Calculated properties

crystal	symmetry	case	functional	remark	result
Hf$_{0.5}$Zr$_{0.5}$O$_{2}$ (Pca2₁) doped with Ti at 12.5% of the cation sublattice	-	epitaxial constraint: polar phase (111), biaxial strain +2%, orientation of lowest energy for this phase, 1 SQS, Hf$_{14}$Zr$_{14}$Ti$_{4}$O$_{64}$	r2SCAN	not checked against measurements	energy relative to the polar Pca21 film 0.0 meV per formula unit
Si(100)-(2×1), with one F on each dimer atom	-	one impact of a neutral 5 eV H atom, incident along the normal, aimed at a point 0.1 Å from the highest Si atom, on a line that passes 0.59 Å from F 1.5 Å above the top and 0.10 Å from Si at the top, slab at 0 K, depths below the host's highest atom, negative above it	r2SCAN molecular dynamics	the total energy wasn't well conserved; one trajectory, not a mean	kinetic energy of the projectile (at 13.9 fs) 4.47 eV; kinetic energy of the projectile (at 16.7 fs) 1.32 eV; kinetic energy of the projectile (at 30.9 fs) 3.44 eV; kinetic energy of the projectile (at 47.2 fs) 4.07 eV; kinetic energy of the projectile (at 66.8 fs) 3.29 eV; kinetic energy of the projectile (at 86.2 fs) 3.00 eV
polar orthorhombic (Pca21) Hf0.5Zr0.5O2 with Gd on 12.5% of the cation sites and compensating vacancies on 3.12% of the O sites	-	(111) film at -2% biaxial strain, one quasi-random Hf14Zr14Gd4O62 cell	HSE06 on r2SCAN+rVV10 geometries	not checked against measurements; 4f levels left out	calculated band gap (counting any defect levels) 5.3 eV
Ge atom occupying an W site in amorphous W$_{2}$C	-	average over sites	r2SCAN	not checked against measurements; a learned potential made the glass; some hops differ from the host atom's; only 2 sites gave a value; sites were chosen for an easy hop of the host's atom	binding energy to a neighbouring W vacancy (positive if they attract) -0.67 eV; activation energy of the vacancy hop relative to W's own (barrier difference less binding) 0.09 eV
hydrogen-free silicon oxycarbide glass with 9 atomic percent carbon (simulated as Si$_{42}$C$_{10}$O$_{64}$)	-	reaction Si-C + H2S → Si-SH + H-C of one molecule with one Si-C bond, at a 1.93 Å scissile bond chosen as representative, where the attacked silicon has 2 O and 2 C ligands and the leaving carbon binds 4 Si, its other bonds at 108°, 111° and 127° to this one	transition-state theory on r2SCAN+rVV10	not checked against measurements; the glass is a bond-switching model; rough, as the saddle's unstable mode wasn't resolved; no tunnelling or back reaction	log10 of the prefactor in s⁻¹ (including the zero-point term, 25 °C) 9.1; log10 of the rate constant in s⁻¹ (once the molecule is beside the bond, 400 °C) -15.9; log10 of the rate per bond in s⁻¹ (in equilibrium with the gas at 1 bar, 400 °C) -19.3; log10 of the prefactor in s⁻¹ (including the zero-point term, 400 °C) 9.6; log10 of the rate constant in s⁻¹ (once the molecule is beside the bond, 900 °C) -5.0; log10 of the rate per bond in s⁻¹ (in equilibrium with the gas at 1 bar, 900 °C) -9.3
alpha-quartz SiO$_{2}$	P3$_{2}$21, No. 154	pair made of a substitutional C impurity at the Si site and a substitutional N impurity at the O site, lowest-energy configuration for each charge state	HSE06	not checked against measurements	lowest principal value of the elastic dipole (positive if it expands the crystal) (charge -1, Fermi level at the valence band top) -7.9 eV; middle principal value of the elastic dipole (positive if it expands the crystal) (charge -1, Fermi level at the valence band top) -5.4 eV; highest principal value of the elastic dipole (positive if it expands the crystal) (charge -1, Fermi level at the valence band top) -3.0 eV
HfN	Fm-3m, No. 225	vacancy-assisted Sn migration, substitutional on the Hf site, paired with V_Hf	optB86b-vdW on r2SCAN geometries	not checked against measurements	solute-vacancy binding energy (positive if they attract) 0.17 eV
freestanding (011)-oriented monoclinic Hf$_{0.5}$Zr$_{0.5}$O$_{2}$ (P21/c) thin film with a thickness of 8 cation layers	-	cations ordered in alternating Hf and Zr planes, 3 HCl per surface, in-plane cell area 38 Å²	LDA on r2SCAN+rVV10 geometries	not checked against measurements	surface energy (mean of both faces, relative to the crystal and free HCl at 0 K) -0.5 J/m2; energy relative to the bulk monoclinic (P21/c) phase and free HCl at 0 K -154.1 meV per cation; energy change from the bare film (per HCl taken up, negative if favorable) -1.785 eV
4H-SiC	P63mc	Be on Si's site next to Cl on C's site, on the hexagonal site of C and the quasi-cubic site of Si, net spin 1 μB at charge 0 and 0 μB at charge -1	r2SCAN	depends on the cell's size; such values missed their lab check	emission width at 0 K (hole capture at charge -1) 0.47 eV
In-Ga-Zn oxide (amorphous, 2:3:1 metal atomic ratio)	-	O atom (bonded to 1 In, 2 Ga and 1 Zn; 3.99 Å from the defect) at an O vacancy (charge +2; the missing O was bonded to 1 In and 2 Ga; nearest metals Ga at 1.9 Å, Ga at 2.3 Å, In at 2.5 Å, In at 3.0 Å and Ga at 3.2 Å)	r2SCAN	such values missed their lab check; a learned potential made the glass	quadrupole coupling C_Q of ¹⁷O 1.80 MHz; field-gradient asymmetry η 0.61
bare Cu(111)	-	C atom (bonded to 2 H and 2 C) of intact adsorbed (3-dimethylaminopropyl)dimethylindium, coverage 1.14 per nm²	RPBE ΔSCF on r2SCAN+rVV10 geometries	its lab check passed, but had no case like this; partly dissociated, with a bond stretched by over 18%; at best metastable, as a reacted form is lower	core-level C 1s binding energy (from the Fermi level, calibrated to one measured line) 284.28 eV
Mn diffusion along the (10-12)[1-210] symmetric tilt grain boundary in hcp Ru	-	-	r2SCAN	this method missed its lab check	activation energy including any defect formation (along [1-210]) 3.71 eV; activation energy including any defect formation (along [10-1-1]) 4.09 eV